Simulation summary

DFT (r2SCAN) gives an O vacancy near the interface of SiO2 on the polar faces of 4H-SiC (3.1 Å into the amorphous SiO2 from interface 1, the Si face, (0001), of 4H-SiC against SiO2, total charge 0, reaction: Si-Si + HF → Si-F + H-Si) (remark: one path at one site in one model; not checked against measurements) a ΔE_IS vs. neutral site + HF(g) of 0.24 eV, an E_TS relative to neutral site + HF(g) of 0.81 eV and an E_FS − E(site⁰) − E(HF, gas) of -1.65 eV.
rev-vdW-DF2//r2SCAN+rVV10 gives the reaction N-H* + ZnEt2 → N-ZnEt* + C2H6 (first ligand exchange) on aminated monoclinic HfO2(001), with 3.8 bridging NH2 and 3.8 bridging OH per nm² (1.06 nm² cell) (remark: r2SCAN+rVV10 missed its lab check on barriers) an activation energy from the adsorbed state of 1.40 eV, a saddle-point energy relative to the reactant asymptote of 0.58 eV, an E(TS) − E(adsorbed products) of 1.54 eV and an overall energy barrier including desorption (largest rise from any state to a subsequent one) of 1.40 eV.
DFT-LDA predicts that perovskite-type BaZrO3 co-doped on the Zr sublattice with 1 Ga and 1 Nb per 8 formula units (lowest arrangement found, stress-free, space group C2/m, pseudocubic axes a ≤ b ≤ c, single domain at 0 K and fixed strain) (remark: the same calculation in r2SCAN+rVV10 missed its lab check) has an average total (electronic + ionic) dielectric constant of 54.2, an a-axis static dielectric constant of 49.7, a static dielectric constant along b of 49.7 and a static dielectric constant along c of 63.4.
r2SCAN+rVV10 gives the etch step (*O)3Si(CH3) + HF(g) + H2O(g) → (*O)2SiF(CH3) + *OH + H2O(g) (HF breaking the Si-O back bond, with H2O as the proton's relay) on Si-CH3-terminated α-cristobalite SiO2(101) at 4.9 groups nm⁻² (1.63 nm² cell) (remark: not checked against measurements; a better way to the gas may need less) a desorption energy of the gas-phase product of 0.20 eV.
harmonic transition-state theory on r2SCAN+rVV10//rev-vdW-DF2 predicts that SiHCl3* → SiCl3* + H* on Si-terminated IrSi(011) (b < a < c) with 5.1 F nm⁻² preadsorbed (1.57 nm² cell) (remark: the same calculation in rev-vdW-DF2 missed its lab check on clean surfaces' barriers; any barrier to entering the layer is left out; may be too fast, as any rise to the separated fragments isn't counted) has a log10 γ (reaction probability per gas-phase collision with the surface, no blocking by the layer, 300 °C) of -2.3.
DFT (r2SCAN) predicts that cleavage through a sheet of Ni on Ti sites in the (100) plane of TiN [Fm-3m] (2.79 Ni per nm² or 1 per 4 primitive cells of the plane, neutral cell, cut between atomic planes 2.12 Å apart, with Ti and N outermost on both sides) has a rigid-body separation energy E_sep at a crack opening of 2.2 Å of 3.327 J/m2 and an energy per unit area to pull the two halves far apart without relaxation of 3.578 J/m2.
DFT (r2SCAN) gives an O vacancy (charge +1; the missing O was bonded to 1 Ga and 3 Zn; nearest metals Ga at 1.7 Å, Zn at 2.0 Å, Zn at 2.6 Å, Zn at 2.8 Å and Ga at 3.2 Å) in amorphous Ga-Zn-O with Ga:Zn = 1:5 (remark: not checked against measurements; a learned potential made the glass; this form is never the stable one in HSE06) a second-moment width √M_2 of the full In, Ga and H ESR hyperfine envelope of 79.5 mT, a square root of the second central moment of the full EPR spectrum due to In, Ga and H hyperfine interactions without the nucleus contributing most of 1.5 mT and a participation ratio P of the spin distribution (~150-atom cell, whole cell = 1) of 0.042.
CCSD(T)//ωB97X-D3(BJ) predicts that the vapor-phase elimination of atomic F from WFCl5 to give WCl5 (remark: not checked against measurements; some of this molecule's thresholds have a large triples correction) has a bond dissociation energy (BDE) at 0 K of 3.74 eV.
r2SCAN on r2SCAN+rVV10 geometries predicts that an unsupported ultrathin film of alpha-phase Al2O3 (corundum, R-3c) consisting of 7 cation layers parallel to (0001) (indexed on a 4.8 × 4.8 × 13.0 Å cell, 2×2 cell, bare, doped with 1 La for Al per 78 Å² cell, dopants in the second cation layer) (remark: the same calculation in r2SCAN+rVV10 missed its lab check) has a La segregation energy with respect to the middle of the slab (negative values favour segregation) of -1.797 eV per La.
LAK on r2SCAN geometries gives an O atom (bonded to 1 In and 2 Ga; 2.42 Å from the defect) at an O vacancy (charge +2; the missing O was bonded to 3 In and 1 Ga; nearest metals In at 1.9 Å, In at 2.2 Å, Ga at 2.4 Å, In at 2.6 Å and In at 3.3 Å) in amorphous In-Ga-O with In:Ga = 3:1 (remark: such values missed their lab check; a learned potential made the glass) a ¹⁷O quadrupole coupling constant (C_Q) of 3.34 MHz.
LAK on r2SCAN geometries gives an O atom (bonded to 2 In and 2 Zn; 2.73 Å from the defect) at interstitial H (charge -1; as H on metal; nearest metals In at 1.8 Å, Ga at 2.2 Å, Ga at 2.5 Å, Ga at 2.7 Å and In at 2.8 Å) in In-Ga-Zn oxide (amorphous, 1:4:1 metal atomic ratio) (remark: such values missed their lab check; a learned potential made the glass; usually not the lowest form at this charge; includes a lasting rearrangement of the glass) a ¹⁷O quadrupole coupling constant (C_Q) of 1.95 MHz.
HSE06 on r2SCAN geometries predicts that an O atom (neighbours In at 2.08 Å (which has 5 O), In at 2.18 Å (5 O), In at 2.19 Å (5 O), In at 2.27 Å (5 O); 2.58 Å from the defect) at an O vacancy holding one H (charge +1; as H on metal; the missing O was bonded to 4 In; nearest metals In at 1.9 Å, In at 2.2 Å, In at 2.2 Å, In at 2.7 Å and In at 3.4 Å) in a-In2O3 (remark: such values missed their lab check; a learned potential made the glass) has a ¹⁷O quadrupole coupling constant (C_Q) of -1.44 MHz and an asymmetry parameter η of the electric field gradient tensor of 0.47.
r2SCAN on r2SCAN+rVV10 geometries predicts that a C atom (in C13H17HfO; bonded to 3 C and Hf; one of 2 alike) of reacted Hf(MeCp)2Me(OMe) (split into C13H17ClHfO (with Cl from the slab, with no bond to the surface) and CH3 (on Si)) on chlorine-passivated Si(100)-2×1 surface with a single Cl on every dimer atom (coverage 0.42 per nm²) (remark: other products may be lower) has an initial-state Bader charge of C (no core hole) of -0.07 e, a net Bader charge of the core-ionized carbon atom, core-hole charge included of -1.26 e, a gain in QTAIM electron population of the adsorbate due to the core hole (exaggerates the charge transfer) of 0.09 and an initial-state ΔBE(C 1s) range across like atoms (max − min) of 0.20 eV.
harmonic transition-state theory on RPBE//rev-vdW-DF2 gives the reaction H2* + I* → HI* + H* on Sc/Si-terminated ScSi(010) (axes c < a < b) a base-10 logarithm of the per-site forward rate constant in s⁻¹ at 200 °C and unit coverages of -9.2, a base-10 logarithm of the per-site forward rate constant in s⁻¹ at 300 °C and unit coverages of -5.7, a base-10 logarithm of the per-site forward rate constant in s⁻¹ at 400 °C and unit coverages of -3.2 and a log10 of the reverse rate coefficient in s⁻¹ per surface site at 300 °C, for unit coverages of the reacting species of 11.6.
LC-ωPBE-D3(BJ)/SMD//B3LYP-D4 gives the aqueous cleavage of the Zr-N bond of ZrF3-NH2 (a cluster model of the oxidised surface of a nitride of Zr) by HF2⁻ (3 further explicit waters, etchant at 1 mol/L, a path on which the metal first binds the new group) (remark: this method missed its lab check; the metal has fewer neighbors than in many solids, so may react far more easily than its film; the metal may hold too few waters; ωB97M-V's barriers on metals are below measured ones) a ΔG‡ at 25 °C (maximum rise in G from the reactants or any prior minimum) of 47.2 kJ mol⁻¹ and a log10(k_Eyring/s⁻¹) per bond at 25 °C with 1 mol/L etchant of 4.5.
HISS gives an O vacancy in amorphous In-Ge oxide (In:Ge = 5:1) (mean over sites) (remark: a learned potential made the glass; leaves out levels buried in the valence band, so may be too shallow; some of its traps are shallow in r2SCAN, and may ionise in a larger cell) an occupied Kohn-Sham defect level with respect to the conduction band edge, charge 0 of -1.60 eV.